Calculated properties

According to GGA-PBE, SrGa2In2 in Imm2 has an energy of formation of -0.32 eV/atom. According to GGA-PBEsol, a neutral Cd monovacancy in CsYCdSe3 in Cmcm (36-atom cell) (remark: doubtful: the moment doesn't fit the electron count, so bands are partly filled on this k-mesh) has a net spin moment of the cell of 1.696 μB and a largest spin moment on one atom of 0.243 μB.